Simulation summary

[GGA-PBE] Cu3PAs (Pmm2): V/N = 16.6 Å^3/atom